Within RPBE, S at the Σ13 (320)[001] symmetric tilt grain boundary in fcc Cu (one solute atom per 0.69 nm²) (remark: only its sign in r2SCAN was checked against measurements) is found to have a ΔW_sep per solute atom (Rice-Wang), as-cleaved solute site, negative for embrittlement of -1.50 eV. Within RPBE, Ti at the coincidence-site interface formed by Ru(0001) and WC-structure TaN(0001) with Ta termination (1.01 nm² of interface per solute atom, surface cell ratio 16:13, relative rotation 13.9°, residual TaN strain 2.2% / 2.2%) (remark: the same calculation in r2SCAN missed its lab check; an idealized interface, with no sites tried inside the TaN; the conductor would break within itself first) is found to have a Rice-Wang embrittlement energy per solute atom, signed negative for embrittlers and positive for cohesion enhancers, solute ending up on the Ru fracture surface of -0.33 eV. Within r2SCAN, Th segregant at the N-terminated Ir(111)/WC-type TaN(0001) coincidence interface (1.02 nm² of interface per solute atom, surface cell ratio 16:13, relative rotation 13.9°, residual TaN strain 2.7% / 2.7%) (remark: this method missed its lab check; an idealized interface, with no sites tried inside the TaN; the fracture surfaces are metastable) is found to have a Rice-Wang embrittlement energy per solute atom, signed negative for embrittlers and positive for cohesion enhancers, solute ending up on the Ir fracture surface of -0.35 eV and a change in work of separation per unit area (solute on the Ir fracture surface) of -0.05 J m⁻². Within r2SCAN, W at the Σ5 symmetric tilt grain boundary on the (210) plane with [001] tilt axis in fcc Rh (one solute per 0.81 nm² of boundary area) (remark: only its sign was checked against measurements; the host has moments that may be an artifact) is found to have a change in ideal work of separation per segregant atom, Rice-Wang thermodynamic model, segregant at its most favourable site on either fracture surface (negative if embrittling) of -0.21 eV and a W_sep(segregated) − W_sep(clean), solute at the lowest-energy site on either fracture surface of -0.04 J m⁻². S replacing Si at the (103)[010] STGB in C11b MoSi2 (one solute per 0.99 nm² of boundary area) was studied in RPBE (remark: not checked against measurements), where its ΔW_sep per solute atom (Rice-Wang), as-cleaved solute site, negative for embrittlement equals -1.73 eV. As substituting for Si at the Σ3 (112)[1-10] symmetric tilt boundary in fluorite CoSi2 (one solute per 1.04 nm² of boundary area) was studied in PBEsol (remark: not checked against measurements; the fracture surfaces are metastable), where its ΔW_sep per solute atom (Rice-Wang), as-cleaved solute site, negative for embrittlement equals -0.85 eV. Within r2SCAN, B in an interstitial site of the Σ3 (111)[1-10] symmetrical tilt boundary in CsCl-structured RhAl (one solute per 0.61 nm² of boundary area) (remark: not checked against measurements; the fracture surfaces are metastable) is found to have a change in ideal work of separation per segregant atom, Rice-Wang thermodynamic model, segregant at its most favourable site on either fracture surface (negative if embrittling) of -1.12 eV, a W_sep(segregated) − W_sep(clean), solute at the lowest-energy site on either fracture surface of -0.29 J m⁻² and a surface segregation energy from an interstitial site in bulk RhAl, solute at its most stable site on either fracture surface (negative if bound) of -4.50 eV. manganese solute at the Σ3[1-10](112) symmetrical tilt grain boundary in body-centered cubic molybdenum (one solute per 0.73 nm² of boundary area) was studied in PBEsol (remark: only its sign in r2SCAN was checked against measurements), where its change in ideal work of separation per segregant atom, Rice-Wang thermodynamic model, segregant at its most favourable site on either fracture surface (negative if embrittling) equals -0.24 eV. Within r2SCAN, Zn substituting for Al at the Σ5 (210)[001] symmetric tilt grain boundary in L12 Al3Sc (one solute atom per 1.12 nm²) (remark: not checked against measurements) is found to have a change in ideal work of separation per segregant atom, Rice-Wang thermodynamic model, segregant at its most favourable site on either fracture surface (negative if embrittling) of 0.20 eV, a W_sep(segregated) − W_sep(clean), solute at the lowest-energy site on either fracture surface of 0.03 J m⁻² and a solute segregation energy to the free surface of Al3Sc, substitutional bulk reference, most favourable site on either fracture surface (negative favours segregation) of -0.11 eV. interfacial Ti at coincident Cu(001)/TiN(001) (0.83 nm² of interface per solute atom, surface cell ratio 13:9, relative rotation 33.7°, residual TiN strain 1.5% / 1.5%) was studied in PBEsol (remark: the same calculation in r2SCAN missed its lab check; an idealized interface, with no sites tried inside the TiN), where its Rice-Wang embrittlement energy per solute atom, signed negative for embrittlers and positive for cohesion enhancers, solute ending up on the Cu fracture surface equals 1.36 eV. manganese atom replacing iridium at the Σ3 [1-10](112) symmetric tilt grain boundary in IrAl of CsCl type (one solute per 0.88 nm² of boundary area) was studied in PBEsol (remark: not checked against measurements), where its change in ideal work of separation per segregant atom, Rice-Wang thermodynamic model, segregant at its most favourable site on either fracture surface (negative if embrittling) equals -1.03 eV. Within PBEsol, Al at a Σ = 5 (001) twist boundary in fcc Ir (one solute per 0.74 nm² of boundary area) (remark: only its sign in r2SCAN was checked against measurements) is found to have a change in ideal work of separation per segregant atom, Rice-Wang thermodynamic model, segregant at its most favourable site on either fracture surface (negative if embrittling) of -0.38 eV. Cu segregant at the coincidence interface between Mo(110) and β-Si3N4(0001) (1.05 nm² of interface per solute atom, surface cell ratio 15:2, relative rotation 19.5°, residual Si3N4 strain 3.6% / 1.5%) was studied in RPBE (remark: the same calculation in r2SCAN missed its lab check; an idealized interface, with no sites tried inside the Si3N4; the fracture surfaces are metastable; includes a transfer of charge that parted faces wouldn't have), where its ΔW_sep per solute atom (Rice-Wang), solute on the Si3N4 fracture surface, negative for embrittlement equals -0.29 eV. Within RPBE, S on the Si site at the Si-terminated NiSi2(111)/Si-terminated 3C-SiC(111) coincidence interface (1.13 nm² of interface per solute atom, surface cell ratio 9:13, relative rotation 13.9°, residual SiC strain 2.9% / 2.9%) (remark: the same calculation in r2SCAN missed its lab check; an idealized interface, with no sites tried inside the SiC; the conductor would break within itself first) is found to have a ΔW_sep per solute atom (Rice-Wang), solute on the NiSi2 fracture surface, negative for embrittlement of -0.34 eV. Within PBEsol, interstitial N at the Si-terminated NiSi2(111) ∥ Ta-terminated WC-prototype TaN(0001) coincidence interface (0.88 nm² of interface per solute atom, surface cell ratio 7:12, relative rotation 10.9°, residual TaN strain -1% / -1%) (remark: the same calculation in r2SCAN missed its lab check; an idealized interface, with no sites tried inside the TaN; the conductor would break within itself first) is found to have a ΔW_sep per solute atom (Rice-Wang), solute on the NiSi2 fracture surface, negative for embrittlement of 1.59 eV. Within RPBE+D4, Ag at the coherent Cu(111)–2 ML h-BN interface (0.66 nm² of interface per solute atom, surface cell ratio 1:1, relative rotation 0°, residual BN strain 0.7% / 0.7%) (remark: the same calculation in r2SCAN missed its lab check; an idealized interface, with no sites tried inside the BN; includes a transfer of charge that parted faces wouldn't have) is found to have a ΔW_sep per solute atom (Rice-Wang), solute on the BN fracture surface, negative for embrittlement of 2.48 eV.